{"compound": "H₂LaO₄Y", "space_group": "Pm", "system": "neutral H self-interstitial (Hᵢ), 32-atom cell, from the pure elements", "method": "MACE-MPA-0 (machine-learned potential)", "formation energy [eV]": 1.75}
{"compound": "α-SnSe", "space_group": "Pnma", "system": "neutral Sn vacancy, 32-atom cell, Se-rich", "method": "MACE-MPA-0 (machine-learned potential)", "remark": "doubtful: it includes the strain energy of another functional's geometry", "formation energy [eV]": 0.41}
{"compound": "HgMg₂SeTe₂", "space_group": "I4̄m2", "system": "neutral Hg on the Mg site (HgMg), under +2.4% of biaxial strain in the (001) plane (on the ordered crystal's own axes), 30-atom cell, from the pure elements", "method": "PBEsol", "formation energy [eV]": 1.69}
{"compound": "GeO₂Sn", "space_group": "P4/nmm", "system": "neutral O self-interstitial (Oᵢ), 32-atom cell, from the pure elements", "method": "r2SCAN", "remark": "doubtful: it includes the strain energy of another functional's geometry", "formation energy [eV]": -2.37}
{"compound": "ScSi2TaO8", "space_group": "I-4m2", "system": "neutral Si vacancy (site 1 of 2), 36-atom cell, from the pure elements", "method": "LDA", "remark": "doubtful: it includes the strain energy of another functional's geometry", "formation energy [eV]": 11.97}
{"compound": "GeO₄Sn", "space_group": "P2/c", "system": "neutral Sn vacancy (VSn), 24-atom cell, from the pure elements", "method": "LDA", "remark": "doubtful: it includes the strain energy of another functional's geometry", "formation energy [eV]": 11.50}
{"compound": "Al₂As₇Ga₃In₂", "space_group": "P1", "system": "neutral In on the Al site (InAl) (site 2 of 2), 28-atom cell, from the pure elements", "method": "SevenNet-l3i5 (machine-learned potential)", "formation energy [eV]": 0.54}
{"compound": "Ge₂SeSnTe₂", "space_group": "P3m1", "system": "neutral Se vacancy (VSe), 24-atom cell, from the pure elements", "method": "PBEsol", "formation energy [eV]": 2.26}